Simulation summary

Calculations on MnCu2Ga (space group Fm-3m) with r2SCAN yield a lattice constant a of 5.916 Å, a density of 8.077 g/cm³ and a mean distance to the nearest neighbour of 2.562 Å.